DFT results

Compound  Symmetry  Theory  Remark  Result
SrIrIn2  #63  PET-MAD-S 1.6 (machine-learned potential)  -  cell volume per atom 24.3 Å3/atom
PbLaFeSnO6  #7  r2SCAN meta-GGA  not the ground state  elastic-constant Debye temperature TD 425.2 K
Rb2LiAuH6  #139  RS-DDH  -  calculated bandgap 4.44 eV
Ga2BPAs2  #44  r2SCAN meta-GGA  -  formation energy from the elements -0.25 eV atom⁻¹